DFT results

PBEsol (partly with r2SCAN force constants) + T-matrix and Boltzmann transport predicts that interstitial Ni in 4H-SiC (space group P63mc) (4H polytype, neutral, averaged over directions) (remark: the same calculation in r2SCAN missed its lab check; from a small supercell, whose images affect the defect strongly) has a defect concentration nd that lowers κL by 10% at 300 K of 2e+18 cm⁻³ and a defect concentration nd that lowers κL by 50% at 300 K of 6.3e+19 cm⁻³.